DFT results

crystal & space group & case & theory & remark & result \\
\hline
MoSi2 (molybdenum silicide) & I4/mmm, no. 139 & C11b structure, uniaxial tension along [111], all other stress components relaxed & r2SCAN meta-GGA & - & true stress at 1% elongation 4.85 GPa; true stress at 2.5% elongation 11.6 GPa; true stress at 5% elongation 21.2 GPa; true stress at 7.5% elongation 28.4 GPa; true stress at 10% elongation 33.8 GPa \\
H transfer from EtCp* to the Co(0001) surface to form cyclo[C(CHCH3)CHCHCHCH]* and H* & - & - & rev-vdW-DF2 & - & d(C–H) at the transition state for the bond being cleaved 1.48 Å; absolute value of the transition-state imaginary frequency, frozen slab 849 cm⁻¹; net QTAIM charge on the adsorbate in the transition state -0.58 e; zero-point vibrational energy correction to the forward reaction barrier -0.15 eV \\
gaseous Mo(CO)2(CNMe) & - & name: dicarbonyl(methyl isocyanide)molybdenum & binary-encounter-Bethe (BEB) theory on Hartree-Fock orbitals with an ωB97M-V threshold & not checked against measurements; Hartree-Fock's electronic state may differ from DFT's & Maxwellian EII rate coefficient at kT_e = 2 eV 1.7e-15 m³/s; Maxwellian EII rate coefficient at kT_e = 3 eV 8.1e-15 m³/s; Maxwellian EII rate coefficient at kT_e = 5 eV 3.5e-14 m³/s; Maxwellian EII rate coefficient at kT_e = 10 eV 1.4e-13 m³/s \\
isolated slab with 5 metal-atom layers built from bulk P21/c Hf0.5Zr0.5O2 in the (111) orientation & - & layered Hf/Zr ordering, 6 adsorbed H2O per face, 49 Å² surface cell & one-shot HSE06 on r2SCAN+rVV10 orbitals and geometries & the same calculation in r2SCAN+rVV10 missed its lab check & E_surf (mean of both faces, relative to the crystal and free H2O at 0 K) -0.4 J/m2; E_ads per H2O on the clean slab (negative if exothermic) -0.882 eV \\
wurtzite GaN & P6_3mc, no. 186 & fluorine incorporated on the nitrogen sublattice adjacent to a gallium-site vacancy, spin magnetic moments of 1 and 2 μB in charge states +2 and +1, respectively & DD-r2SCAN & the spin is unsure; may be a broken-symmetry spin state; such barriers missed their lab check, and real ones can be far lower & nonradiative hole capture barrier in the Marcus approximation, charge state +1 before capture 0.02 eV \\
W(110) (clean surface) & - & reaction AlMe2(OiPr) → AlC4H10O* + CH3* (AlMe2(OiPr) = isopropoxodimethylaluminium) at a full inhibitor layer of butanethiol (bound by BuSH → C4H9* + S* + ½ H2; 2.7 per nm²), lateral cell area 1.48 nm², under 10 Pa of gas & transition-state theory on optB88-vdW//r2SCAN+rVV10 & not checked against measurements; from a constrained structure, not a true saddle; the inhibitors move aside, over an unknown barrier; the product can fall back, so it assumes a further step that takes 1 s; the top may be a constrained point on the way into the layer; with estimated vibrations & log10 of the net rate per site in s⁻¹ at 150 °C, ignoring competing reactions 0.8; log10 of the net rate per site in s⁻¹ at 250 °C, ignoring competing reactions -0.6; log10 of the net rate per site in s⁻¹ at 350 °C, ignoring competing reactions -3.0 \\
Heusler LiAg2In & Fm-3m, no. 225 & - & r2SCAN meta-GGA & not checked against measurements & squared intraband plasma frequency in energy units, ħ²ω_p² 69.2 eV² \\
C40 TaSi2(0001) / 4 atomic planes of hcp Ru(0001) / C40 TaSi2(0001) junction & - & listed bottom to top, 1:3:1 surface-cell match, strain ≤ 1.3%, close-packed rows parallel & r2SCAN meta-GGA & an idealized interface; a lower structure may exist & interlayer spacing (between the lower TaSi2 and the Ru) 2.07 Å; d_min(Si–Ru) between the lower TaSi2 and the Ru layer 2.47 Å; d_min(Ta–Ru) between the lower TaSi2 and the Ru layer 2.71 Å \\
Pca2_1 Hf0.5Zr0.5O2:(La,Gd) with 3.12% La and 3.12% Gd on the cation sublattice and 1.56% charge-compensating V_O on the O sublattice & - & fully relaxed, one Hf15Zr15LaGdO63 special quasirandom structure (SQS), single-domain, x_1 along the long axis and x_3 along P, with P referenced to fluorite & r2SCAN meta-GGA & not checked against measurements & stiffness tensor element c11 351 GPa; stiffness tensor element c22 369 GPa; stiffness tensor element c33 370 GPa; stiffness tensor element c23 120 GPa; stiffness tensor element c13 105 GPa; stiffness tensor element c12 135 GPa \\
gaseous Cu(OH) & - & name: hydroxocopper & binary-encounter-Bethe (BEB) theory on Hartree-Fock orbitals with an ωB97M-V threshold & not checked against measurements; Hartree-Fock's electronic state may differ from DFT's & electron-impact total ionization cross section (TICS) at 10 eV 0.0490 Å²; electron-impact total ionization cross section (TICS) at 12 eV 0.288 Å²; electron-impact total ionization cross section (TICS) at 15 eV 0.776 Å²; electron-impact total ionization cross section (TICS) at 20 eV 1.76 Å²; electron-impact total ionization cross section (TICS) at 30 eV 3.15 Å²; electron-impact total ionization cross section (TICS) at 50 eV 4.56 Å² \\
CoSi2 growth by thermal ALD from cobalt acetylacetonate, Co(acac)3, and then SiH3Cl on silicon-terminated CoSi2(111) & - & doses: 10 Pa for 2 s then 100 Pa for 10 s, with 5 s purges, acac: acetylacetonate & a mean-field microkinetic model on r2SCAN+rVV10//rev-vdW-DF2 (worse than guessing on published processes) & this model missed its lab check; growth from the precursor alone may be false; the model has no sink for the precursor's carbon, so any that stays limits growth; no growth of CoSi2, with solid C favoured; that may be false, as this functional puts deposition too far uphill & net growth per cycle (GPC) of Co at 200 °C 0.00 atoms/nm²; net growth per cycle (GPC) of Si at 200 °C 0.00 atoms/nm²; net growth per cycle (GPC) of Co at 300 °C 0.00 atoms/nm²; net growth per cycle (GPC) of Si at 300 °C 0.00 atoms/nm² \\
bare monoclinic HfO2(001) & - & ordered monolayer of the amine C10H6F17N (R-NH2 → RNH2*, R = 1H,1H,2H,2H-perfluorodecyl), 1.9 molecules per nm², 1 per cell & rev-vdW-DF2 & - & number of gauche defects in the tails 0 per cell; mean molecule–substrate bond count 1 per molecule; N–Hf adsorption bond length (N of the molecule, Hf of the surface) 2.36 Å \\